Calculated properties

* Al8Te2Se3S3 (space group P3m1): PBE+D3(BJ) electron effective mass 0.62 m_0